Crystal & Space group & Case & Theory & Remark & Core-level Si 2p binding-energy shift (relative to the perfect crystal) [eV] & Initial-state part of the Si 2p shift (relative to the perfect crystal) [eV] & Final-state (screening) part of the Si 2p shift (relative to the perfect crystal) [eV] \\
\hline
beta-Si$_3$N$_4$ & #176 & N vacancy adjacent to C on the N site, charge 0, on the N site with 3 Si at 1.73 Å and the N site with 3 Si at 1.73 to 1.74 Å, atom: Si with 1 C at 1.68 Å and 2 N at 1.70 Å, 1.7 Å from the defect & r2SCAN ΔSCF & such values missed their lab check; the frozen core may make Si's shifts 10 to 20% too large & -0.62 & -0.25 & -0.37 \\